Simulation summary

Within r²SCAN+rVV10, melt-quenched amorphous Se62Te16As11Ge11 (remark: a learned potential made the glass) is found to have a mean Born charge (As) of 1.82 e, a mean Born charge (Ge) of 2.58 e, a mean Born charge (Se) of -0.98 e and a mean Born charge (Te) of 0.71 e.
Within r²SCAN+rVV10, amorphous Ti0.48Ta0.25Nb0.07Te0.2O2.16 (remark: a learned potential made the glass) is found to have a mean Born charge (Nb) of 6.34 e, a mean Born charge (O) of -2.53 e, a mean Born charge (Ta) of 6.50 e, a mean Born charge (Te) of 4.49 e and a mean Born charge (Ti) of 5.25 e.
Within r²SCAN+rVV10, amorphous Nb0.78La0.08Ta0.08Si0.06O2.39 (remark: a learned potential made the glass) is found to have a mean Born charge (La) of 4.70 e, a mean Born charge (Nb) of 6.03 e, a mean Born charge (O) of -2.45 e, a mean Born charge (Si) of 4.15 e and a mean Born charge (Ta) of 6.22 e.
Within r²SCAN+rVV10, amorphous Sn44In39Ga17 oxide (remark: a learned potential made the glass) is found to have a mean Born charge (Ga) of 3.00 e, a mean Born charge (In) of 3.32 e, a mean Born charge (O) of -2.08 e and a mean Born charge (Sn) of 4.03 e.
Within r²SCAN+rVV10, amorphous Zr0.33Si0.31Ti0.19Hf0.17O2 (remark: a learned potential made the glass) is found to have a mean Born charge (Hf) of 4.94 e, a mean Born charge (O) of -2.24 e, a mean Born charge (Si) of 3.65 e, a mean Born charge (Ti) of 4.57 e and a mean Born charge (Zr) of 5.03 e.
amorphous Zn0.46Si0.3Ga0.24O1.42 was studied in r²SCAN+rVV10 (remark: a learned potential made the glass), where its mean Born charge (Ga) equals 2.82 e, its mean Born charge (O) equals -1.82 e, its mean Born charge (Si) equals 3.21 e and its mean Born charge (Zn) equals 2.06 e.
amorphous ZrBaOxNy (Zr:Ba = 85:15, O:N = 80:20) was studied in r²SCAN+rVV10 (remark: a learned potential made the glass), where its mean Born charge (Ba) equals 2.92 e, its mean Born charge (N) equals -3.24 e, its mean Born charge (O) equals -2.64 e and its mean Born charge (Zr) equals 4.95 e.
amorphous Zn0.46In0.35Sn0.19O1.36 was studied in r²SCAN+rVV10 (remark: a learned potential made the glass), where its mean Born charge (In) equals 3.25 e, its mean Born charge (O) equals -2.12 e, its mean Born charge (Sn) equals 3.97 e and its mean Born charge (Zn) equals 2.16 e.
amorphous B0.47Al0.33Si0.2O1.6 was studied in r²SCAN+rVV10 (remark: a learned potential made the glass), where its mean Born charge (Al) equals 2.72 e, its mean Born charge (B) equals 2.22 e, its mean Born charge (O) equals -1.61 e and its mean Born charge (Si) equals 3.20 e.
amorphous Si64Ge36 oxide was studied in r²SCAN+rVV10 (remark: a learned potential made the glass), where its mean Born charge (Ge) equals 3.21 e, its mean Born charge (O) equals -1.61 e and its mean Born charge (Si) equals 3.25 e.
amorphous Hf42Te58 oxide was studied in r²SCAN+rVV10 (remark: a learned potential made the glass), where its mean Born charge (Hf) equals 5.12 e, its mean Born charge (O) equals -2.26 e and its mean Born charge (Te) equals 4.05 e.
Within r²SCAN+rVV10, amorphous Si92Mg8 oxynitride with 17% N (remark: a learned potential made the glass) is found to have a mean Born charge (Mg) of 1.99 e, a mean Born charge (N) of -1.99 e, a mean Born charge (O) of -1.69 e and a mean Born charge (Si) of 3.16 e.
Within r²SCAN+rVV10, amorphous Hf45Y28Al27 oxide (remark: a learned potential made the glass) is found to have a mean Born charge (Al) of 2.90 e, a mean Born charge (Hf) of 4.77 e, a mean Born charge (O) of -2.31 e and a mean Born charge (Y) of 3.81 e.
amorphous Al0.39La0.37Mg0.24O1.38 was studied in r²SCAN+rVV10 (remark: a learned potential made the glass), where its mean Born charge (Al) equals 2.59 e, its mean Born charge (La) equals 3.94 e, its mean Born charge (Mg) equals 2.00 e and its mean Born charge (O) equals -2.14 e.
Within r²SCAN+rVV10, amorphous Si0.61Ti0.25Al0.08Zr0.06O1.96 (remark: a learned potential made the glass) is found to have a mean Born charge (Al) of 2.90 e, a mean Born charge (O) of -1.87 e, a mean Born charge (Si) of 3.50 e, a mean Born charge (Ti) of 4.08 e and a mean Born charge (Zr) of 4.61 e.
Within r²SCAN+rVV10, amorphous In37Hf25Ga20Zn18 oxide (remark: a learned potential made the glass) is found to have a mean Born charge (Ga) of 3.01 e, a mean Born charge (Hf) of 4.86 e, a mean Born charge (In) of 3.29 e, a mean Born charge (O) of -2.23 e and a mean Born charge (Zn) of 2.17 e.
Within r²SCAN+rVV10, amorphous La0.46Hf0.4Sc0.14O1.7 (remark: a learned potential made the glass) is found to have a mean Born charge (Hf) of 4.85 e, a mean Born charge (La) of 4.18 e, a mean Born charge (O) of -2.58 e and a mean Born charge (Sc) of 3.65 e.
amorphous Zr63Si23Ba14 oxide was studied in r²SCAN+rVV10 (remark: a learned potential made the glass), where its mean Born charge (Ba) equals 2.82 e, its mean Born charge (O) equals -2.30 e, its mean Born charge (Si) equals 3.50 e and its mean Born charge (Zr) equals 4.85 e.
Within r²SCAN+rVV10, amorphous Zn42Sn37In21 oxide (remark: a learned potential made the glass) is found to have a mean Born charge (In) of 3.28 e, a mean Born charge (O) of -2.10 e, a mean Born charge (Sn) of 4.03 e and a mean Born charge (Zn) of 2.17 e.
amorphous Sn0.64Ga0.2Si0.16O1.9 was studied in r²SCAN+rVV10 (remark: a learned potential made the glass), where its mean Born charge (Ga) equals 3.06 e, its mean Born charge (O) equals -1.97 e, its mean Born charge (Si) equals 3.38 e and its mean Born charge (Sn) equals 4.04 e.
Within r²SCAN+rVV10, amorphous Ge0.43Si0.24Se0.33 (remark: a learned potential made the glass) is found to have a mean Born charge (Ge) of 0.76 e, a mean Born charge (Se) of -1.86 e and a mean Born charge (Si) of 1.19 e.
amorphous Si0.8P0.2O2.1 was studied in r²SCAN+rVV10 (remark: a learned potential made the glass), where its mean Born charge (O) equals -1.56 e, its mean Born charge (P) equals 3.38 e and its mean Born charge (Si) equals 3.25 e.
amorphous In0.92Mg0.08O1.46 was studied in r²SCAN+rVV10 (remark: a learned potential made the glass), where its mean Born charge (In) equals 3.24 e, its mean Born charge (Mg) equals 2.09 e and its mean Born charge (O) equals -2.16 e.
amorphous SiYAlOxNy (Si:Y:Al = 72:21:7, O:N = 50:50) was studied in r²SCAN+rVV10 (remark: a learned potential made the glass), where its mean Born charge (Al) equals 2.73 e, its mean Born charge (N) equals -2.36 e, its mean Born charge (O) equals -2.03 e, its mean Born charge (Si) equals 3.21 e and its mean Born charge (Y) equals 3.68 e.